DFT results

tetragonal Ni₅GaP in P4/mmm, #123, +2% biaxial (100) strain at constant perpendicular cell length
functional: DFT-LDA
electronic DOS in a window of about ±0.2 eV centered on the Fermi energy: 0.184 states/eV per atom
strain energy per atom: 13.17 meV/atom
half-trace of the in-plane stress tensor (compression negative): 9.217 GPa

rhombohedral CdSn₃S₃Te in R3m, #160, with the lattice vectors of CdZn₃S₃Te
functional: DFT-LDA
electronic DOS in a window of about ±0.2 eV centered on the Fermi energy: 0.543 states/eV per atom

HfCo5 in F-43m
functional: HISS
electronic DOS in a window of about ±0.2 eV centered on the Fermi energy: 0.437 states/eV per atom
spin polarization P close to the Fermi level: -4.06 %
largest single-site spin moment (m_max): 1.966 μ_B

rhombohedral TiScBr₆ in R-3, #148
functional: GAM
electronic DOS in a window of about ±0.2 eV centered on the Fermi energy: 0.731 states/eV per atom
spin polarization P close to the Fermi level: 100 %
largest single-site spin moment (m_max): 0.997 μ_B

gupeiite (Fe₃Si)
functional: LDA (VWN)
electronic DOS in a window of about ±0.2 eV centered on the Fermi energy: 1.084 states/eV per atom
avg. Fermi velocity vF: 1.707 10⁵ m/s
spin polarization P close to the Fermi level: 30.69 %
largest single-site spin moment (m_max): 2.403 μ_B
experiment: ordered moment = 2.15 μB (Cu2MnAl type, for Fe, Fe II site)

1T-VS2 in P-3m1
functional: rev-vdW-DF2
electronic DOS in a window of about ±0.2 eV centered on the Fermi energy: 0.724 states/eV per atom
avg. Fermi velocity vF: 3.169 10⁵ m/s
G_VRH: 37.81 GPa
VRH Young's modulus: 90.75 GPa
elastic stiffness constant C11: 183.5 GPa
elastic stiffness constant C12: 31.46 GPa

B27 TiSi, [010], [001] shear strain component = +3%
functional: r2SCAN meta-GGA
electronic DOS in a window of about ±0.2 eV centered on the Fermi energy: 0.280 states/eV per atom
strain energy per atom: 4.155 meV/atom
shear stress τ: 2.990 GPa

PtGa in R-3m
functional: rev-vdW-DF2
electronic DOS in a window of about ±0.2 eV centered on the Fermi energy: 0.348 states/eV per atom
avg. Fermi velocity vF: 8.648 10⁵ m/s

Ti5VSn2O2 in Amm2, at 3 GPa
functional: DFT (PBEsol)
electronic DOS in a window of about ±0.2 eV centered on the Fermi energy: 0.683 states/eV per atom

hexagonal Sc₃AuGa₃Ge₂ in P-62m, #189, with the lattice vectors of Sc₃NiGa₃Ge₂
functional: DFT (PBEsol)
electronic DOS in a window of about ±0.2 eV centered on the Fermi energy: 0.538 states/eV per atom

tetragonal Mn₂B in I4/mcm, #140, +1.5% uniaxial deformation along [100]
functional: SCAN
electronic DOS in a window of about ±0.2 eV centered on the Fermi energy: 0.771 states/eV per atom

trigonal FeMn₂Pt₃ in P3m1, #156
functional: HSE06 hybrid DFT
remark: not the ground state
electronic DOS in a window of about ±0.2 eV centered on the Fermi energy: 0.430 states/eV per atom
spin polarization P close to the Fermi level: -38.02 %
largest single-site spin moment (m_max): 4.309 μ_B

tetragonal Ni₃Ga in I4/mmm, #139
functional: DFT (PBEsol)
electronic DOS in a window of about ±0.2 eV centered on the Fermi energy: 1.309 states/eV per atom
avg. Fermi velocity vF: 1.815 10⁵ m/s

rhombohedral Y₃TiO₆ in R3, #146
functional: DFT-LDA
electronic DOS in a window of about ±0.2 eV centered on the Fermi energy: 0.537 states/eV per atom
spin polarization P close to the Fermi level: 99.68 %
largest single-site spin moment (m_max): 0.865 μ_B

PrRhNiPbSb in P4/nmm
functional: DFT (PBEsol)
electronic DOS in a window of about ±0.2 eV centered on the Fermi energy: 2.206 states/eV per atom
spin polarization P close to the Fermi level: 70.99 %
largest single-site spin moment (m_max): 2.019 μ_B

cubic SrPbZrVO₆ in F-43m, #216, with the lattice vectors of SrCaZrVO₆
functional: DFT (PBEsol)
electronic DOS in a window of about ±0.2 eV centered on the Fermi energy: 0.324 states/eV per atom
spin polarization P close to the Fermi level: 83.34 %
largest single-site spin moment (m_max): 0.689 μ_B